DFT results

* polar Pca2₁ phase of HfO2 with 6.25 cat.% La and compensating vacancies on 1.56% of O sites, (001) film at +1% biaxial strain, one quasi-random Hf30La2O63 cell: r²SCAN+rVV10 average polar anion displacement relative to the fluorite structure 0.266 angstrom
* orthorhombic Pca2_1 ZrO2:Ca (3.12% of cation sites) with compensating vacancies on 1.56% and additional uncompensated vacancies on 3.12% of the O sites, stress-free, one quasi-random Zr31CaO61 cell: r²SCAN+rVV10 average polar anion displacement relative to the fluorite structure 0.276 angstrom
* polar orthorhombic (Pca21) Hf0.5Zr0.5O2 with Y on 12.5% of the cation sites and compensating vacancies on 3.12% of the O sites, (001) film at 0% biaxial strain, one quasi-random Hf14Zr14Y4O62 cell: r²SCAN+rVV10 average polar anion displacement relative to the fluorite structure 0.236 angstrom